First-principles data

* ordered Ga$_{0.6}$Al$_{0.4}$As$_{0.2}$Sb$_{0.8}$ in Cm, -3% biaxial strain in the (001) plane: PBEsol cell volume per atom 26.6 Å³/atom